Ru at the Σ5 (210)[001] symmetric tilt grain boundary in fcc Ir, most stable site, one solute atom per 0.83 nm² | DFT (r2SCAN) | closest Ru-Ir separation at the solute atom 2.60 Å | net atomic charge of the Ru solute (Bader) 0.39 e | V_Vor(Ru solute) 14.1 Å^3
amorphous TiO2 with 4.1 OH per nm², HfCl4 adsorbed on a full inhibitor layer of aniline (bound by aniline + OH* → C6H6N* + H2O; 2.7 per nm²), less one molecule per cell,, 1.46 nm² cell | transition-state theory on HSE06-D3(BJ)//r2SCAN+rVV10 (remark: not checked against measurements; one patch of a glass that a learned potential made; with estimated vibrations) | molecular desorption activation energy from the local Arrhenius slope at 250 °C 2.74 eV | log10 of the rate constant for non-dissociative desorption in s⁻¹ at 150 °C -14.8 | log10 of the rate constant for non-dissociative desorption in s⁻¹ at 250 °C -8.6 | log10 of the rate constant for non-dissociative desorption in s⁻¹ at 350 °C -4.3
amorphous InGaZnO4, O atom (neighbours Ga at 1.81 Å (which has 4 O), Zn at 1.86 Å (3 O), Zn at 2.03 Å (4 O); 3.14 Å from the defect) at an O vacancy (charge 0; the missing O was bonded to 1 In, 1 Ga and 1 Zn; nearest metals In at 1.6 Å, Ga at 1.7 Å, Zn at 2.2 Å, Zn at 3.0 Å and Ga at 3.6 Å), spectral broadening 1 eV, measured ZnO peak used as the energy calibration standard | r2SCAN with a full core hole (remark: such values missed their lab check; a learned potential made the glass) | rising-edge energy at 0.25 Mb in the O K-edge absorption spectrum 531.86 eV | intensity-weighted mean energy of the O K-edge absorption (528–548 eV) 538.73 eV | O K-edge XAS peak position (1st of 2 peaks) 534.6 eV | energy position of oxygen K-edge XANES peak 2 of 2 545.4 eV
AlN (aluminum nitride), defect pair of a vacancy on the Al sublattice and a vacancy on the N sublattice, charge -1, spin 1/2, about Cs symmetry, nucleus: Al with 3 N at 1.82 to 1.84 Å, 3.37 Å from the atom with the most spin | hybrid DFT (HSE06) (remark: the isotropic part lacks core polarization) | ²⁷Al isotropic hyperfine coupling constant 25.8 MHz | axial hyperfine coupling constant b of ²⁷Al with A∥ = a + 2b 10.2 MHz